Computed values

crystal	symmetry	system	method	electron-phonon coupling constant λ	electrons' mean free path at 300 K [nm]
Ti2HfSn	Cmcm	on the lattice of Ti2TaSn	DFT-r2SCAN	0.295	5.918